DFT results

compound  symmetry  system  theory  remark  highest zone-center phonon [cm-1]
tetragonal FeS  P4/nmm  +1% strain applied along the [100] axis  r2SCAN+D3(BJ)  without LO-TO splitting  426
rhombohedral IrSrF6  R-3  -  SevenNet-l3i5 (machine-learned potential)  without LO-TO splitting  621
SnSi3  P-4m2  at 2 GPa  PBEsol+SOC  without LO-TO splitting  468
Ti4PdAg  Cmmm  -  r2SCAN  without LO-TO splitting  308
CdSiP2  I-42d  +1.5% uniaxial strain along [100], other dimensions held  PBEsol  without LO-TO splitting  466
trigonal GeS2  P3_121  -  PBEsol  without LO-TO splitting  394
tetragonal Hf2SrRa2O7  I4/mmm  -  PET-MAD-S 1.6 (machine-learned potential)  without LO-TO splitting  744
Ti2NiSi2  P4/mbm  -  PBEsol  without LO-TO splitting  479
hexagonal Sc2GeS  P6_3/mmc  -  PBEsol  without LO-TO splitting  312
orthorhombic SiGe5  Imm2  -  r2SCAN  without LO-TO splitting  395
rhombohedral Nb2KRbO6  R3m  -  r2SCAN+D3(BJ)-ATM  without LO-TO splitting  888
L12 Ni3Mn  Pm-3m  (001)-plane biaxial strain: -0.8%  r2SCAN  without LO-TO splitting  305